| Crystal | Symmetry | System | Functional | Remark | Energy difference ΔE with respect to the unstrained lattice [meV atom⁻¹] |
|---|---|---|---|---|---|
| monoclinic La₂Ag₂O₅ | C2/m | -1.5% biaxial strain in the (100) plane | r²SCAN | doubtful | 4.706 |